wurtzite GaN (P63mc), B on Ga's site next to interstitial N, charge +3, Cs symmetry, atom: the defect's N, with 2 N and 1 B as neighbours by r2SCAN → single-atom (Einstein) wavenumber (stiffest axis, with all other atoms held) 1093 cm-1, single-atom (Einstein) wavenumber (middle axis, with all other atoms held) 931 cm-1, single-atom (Einstein) wavenumber (softest axis, with all other atoms held) 646 cm-1
boron nitride (BN) (F-43m), C dopant on a B site, charge -1, Cs symmetry, atom: the defect's C, with 3 N and 1 B as neighbours by RPBE at r²SCAN's lattice → single-atom (Einstein) wavenumber (stiffest axis, with all other atoms held) 1006 cm-1
rutile titanium(IV) oxide (P42/mnm), defect pair of a Ga dopant on a Ti site and H in an interstitial position, charge 0, C1 symmetry, atom: the defect's H, with 1 O and 1 Ti as neighbours by r2SCAN (remark: the perfect host has unstable modes in r2SCAN) → single-atom (Einstein) wavenumber (stiffest axis, with all other atoms held) 3436 cm-1, single-atom (Einstein) wavenumber (middle axis, with all other atoms held) 1042 cm-1, single-atom (Einstein) wavenumber (softest axis, with all other atoms held) 754 cm-1
alpha-Al2O3 (R-3c), Ge on Al's site next to Si on Al's site, charge -2, C3 symmetry, atom: the defect's Si, with 3 O and 1 Ge as neighbours by r2SCAN → single-atom (Einstein) wavenumber (stiffest axis, with all other atoms held) 684 cm-1, single-atom (Einstein) wavenumber (middle axis, with all other atoms held) 684 cm-1, single-atom (Einstein) wavenumber (softest axis, with all other atoms held) 558 cm-1